1. Sc₃Rh₂PtGa₃ (P6̄2m): r²SCAN D(EF) with spin-orbit interaction 0.64 per eV per atom